{"formula": "SnTe2", "sg": "P-3m1", "xc": "MS0", "remark": "doubtful", "density of states within about 0.4 eV of the Fermi energy [states/eV per atom]": 0.604}